DFT results

LaAgO2 (space group R-3m), at a pressure of 2.5 GPa
functional: DFT (PBEsol)
lattice constant a: 3.761 Å
lattice constant c: 18.09 Å
density: 6.265 g/cm³
mean distance to the nearest neighbour: 2.101 Å
shortest distance from O to its first shell of neighbours: 2.002 Å
longest distance from O to its first shell of neighbours: 2.002 Å

GaSb
functional: DFT (LDA)
volume: 27.8 Å³ per atom

W3ReS8 (space group Pmm2), uniaxial [001] strain of +1.2%
functional: PBE+D3(BJ)
computed band gap: 0.00 eV

Sn3GeO8 (space group Pmmm), -1.5% biaxial strain in (001), no Poisson relaxation
functional: DFT (LDA)
computed smallest direct gap: 0.808 eV

Ca2NbSnO6 (space group I4/m)
functional: DFT (PBEsol)
density of states within about 0.2 eV of the Fermi level: 0.315 states/eV per atom

TiMoS4 (space group P-6m2)
functional: GFN1-xTB (tight binding)
remark: doubtful: it relaxed to a cell whose proportions differ from the given one's by over 8%
lowest optical phonon at the zone centre (negative if imaginary): 18.41 cm⁻¹

PdCoGeSi (space group P4mm)
functional: DFT (PBEsol)
density: 8.344 g/cm³
mean distance to the nearest neighbour: 2.416 Å
lattice constant a: 3.253 Å
lattice constant c: 5.005 Å
mean distance from the Co site to its 10 nearest neighbours: 2.616 Å

MoReSe4 (space group P-6m2), keeping the MoReS4 lattice
functional: rev-vdW-DF2
mean distance to the nearest neighbour: 2.510 Å
mean distance from the Se site to its 3 nearest neighbours: 2.510 Å